Simulation summary

InGa2N3 [#8] was studied in GLLB-SC, where its mean electron mass equals 0.13 electron masses.
cubic K2TeBr6 was studied in GLLB-SC, where its mean electron mass equals 0.44 electron masses.
Measurements on InGaZnO4 (amorphous) find an electron mass of 0.34 m_e. Within BLYP, InGaZnO4 [#160] is found to have a mean electron mass of 0.16 electron masses.
Measurements on Bi2Te3 (R-3m) find an electron mass of 0.58 m_e (tetradymite, density-of-states). Within PBE+D3(BJ), Bi2Te3 [R-3m] (remark: doubtful: the gap is so narrow that the bands may be inverted) is found to have a mean electron mass of 0.09 electron masses.
Within rev-vdW-DF2, ordered Sn0.5Ge0.5O [#8] is found to have a mean electron mass of 0.35 electron masses.
Al6As5Sb [#8] was studied in PBEsol, where its mean electron mass equals 0.14 electron masses.
Zn3Ga2O6 [#160] was studied in PBE, where its mean electron mass equals 0.17 electron masses.
Within GLLB-SC, tetragonal ZrO2 is found to have a mean electron mass of 1.02 electron masses.